CHCCHCCHCHO* on Ru(0001) | RPBE//rev-vdW-DF2 (remark: the same calculation in rev-vdW-DF2 missed its lab check) | binding energy to the surface (negative if bound): -4.21 eV | energy of formation from CH4(g), H2O(g) and H2(g): 7.87 eV